DFT results

| Compound | Symmetry | Case | Method | Remark | Result | lab value |
|---|---|---|---|---|---|---|
| K4SnO4 | P-1 | - | r2SCAN meta-GGA | - | ρ_calc 3.13 g/cm³; decomposition energy ΔEd (compound minus competing phases) -99 meV atom⁻¹; cohesive energy per atom 3.68 eV/atom | density = 3.12 g/cm³ |
| Ag3O4V | I-42m | (213) slab | r2SCAN meta-GGA | perhaps lowered by a distortion | surface energy 0.41 J m⁻² | - |
| La3Mg | I4/mmm | - | r2SCAN meta-GGA | - | formation energy -0.04 eV/atom | - |
| HfN2Zr | R-3m | - | r2SCAN meta-GGA | - | r2SCAN resistivity of a square wire of width 8 nm at 300 K 26.4 uOhm cm | - |
| Ga4V2O9 | P-3c1 | - | r2SCAN+U | - | ρ_calc 5.89 g/cm³; decomposition energy ΔEd (compound minus competing phases) 41 meV atom⁻¹ | - |
| CaYbSi | F-43m | - | r2SCAN+rVV10 | - | volume 29.0 Å3/atom | - |
| BeHg4Te5 | I-4 | temperature: 300 | Boltzmann equation in PET-MAD, on a structure that the potential relaxed and DFT didn't | - | average phonon thermal conductivity at 300 K from Boltzmann transport with an ML potential 1.12 W/m·K; directionally averaged lattice thermal conductivity κL of the isotopically pure crystal at 300 K from the phonon BTE with an ML potential 1.12 W/m·K; average fractional linewidth Γ/ω at T = 300 K from the phonon BTE with an ML potential 5.35 %; wave-like tunneling fraction of κL at 300 K from the Boltzmann transport equation with a machine learning potential 7.48 %; Γ_4ph/Γ_total of heat-carrying modes (300 K, BTE, ML potential) 25.3 %; MFP below which phonons contribute 50% of κ_lat at 300 K (ML potential, BTE) 141.7 nm | - |
| CaNi2O4 | P2/c | - | r2SCAN meta-GGA | - | bulk modulus 127 GPa | - |